We ran rev-vdW-DF2 on CH3CHCH2(ads) → CH3CHCH(ads) + H(ads) on the Ir(100) surface and found that its C-H distance in the transition state (breaking bond) is 1.50 Å, its magnitude of the transition state's imaginary frequency (rigid slab) is 749 cm-1, its net Bader charge on the adsorbate in the transition state is -0.08 e and its zero-point correction to the forward barrier is -0.13 eV.